Calculated properties

An O vacancy (charge +1; the missing O was bonded to 2 In, 1 Ga and 1 Zn; nearest metals Ga at 2.1 Å, In at 2.1 Å, Zn at 2.6 Å, In at 2.6 Å and Zn at 3.5 Å) in reduced-density amorphous InGaZnO4 (ρ = 4.75 g cm⁻³) was studied in r2SCAN meta-GGA (remark: not checked against measurements; a learned potential made the glass; this form is never the stable one in HSE06), where its In, Ga and H hyperfine-induced ESR width (SD of the full spectrum about its centre) equals 208.8 mT, its RMS field spread σ_B of the whole In, Ga and H EPR hyperfine pattern about its center of gravity (largest single-nucleus contribution excluded) equals 33.9 mT and its unpaired-spin participation ratio relative to the cell size (about 170 atoms) equals 0.067.